According to PET-OMat-S (machine-learned potential), a sheet of Be3ZnSi4C4S4 (remark: doubtful: the cell and its end members may not have kept one structure) has a ΔE_mix vs. isostructural 2D BeSiCS and 2D ZnSiCS of -10.54 meV atom⁻¹.